compound  system  method  remark  result
initially bare Ge(100), with buckled dimers (p(2×2)), then modified (added O: 0.8 per nm²)  recoil ejection of Ge from the surface, kick along the outward normal to the Ge atom, which has 2 Ge-Ge and 1 Ge-O bonds to the surface and lies 0.07 Å below the highest atom, 1.28 nm² cell at 0 K  DFT (r2SCAN)  Bader's method divides the host's own bonds unreliably  Bader charge of the kicked Ge (before the kick) 0.64 e; mean Bader charge of the Ge bonded to it (before the kick) -0.08 e
Si0.5Ge0.5(100)-2×1:H (one per dimer atom) after H→Cl exchange at 6.5 per nm²  recoil ejection of GeCl from the surface, kick along the outward normal to the group GeCl as a whole, which has 2 Ge-Ge and 1 Ge-Si bonds to the surface and whose Ge lies 2.05 Å below the highest atom, 1.22 nm² cell at 0 K  DFT (r2SCAN)  Bader's method divides the host's own bonds unreliably  Bader charge of the kicked Ge (before the kick) 0.40 e; mean Bader charge of the Ge bonded to it (before the kick) -0.20 e; mean Bader charge of the Si bonded to it (before the kick) 0.89 e